Calculated properties

| Crystal | Case | Method | Remark | Passivation reaction energy (negative if exothermic) exchanging atoms with fcc Al and Ge (Fermi level at mid-gap of Ge) [eV] |
|---|---|---|---|---|
| a Ge dangling bond (backed by two Ge and one O) with Al in place of the Ge near the interface of GeO2 on Ge(001) | 0.8 Å into the Ge from interface 1 | r²SCAN | one site in one model; the defect moves or rebonds away from this site; not checked against measurements | -2.66 |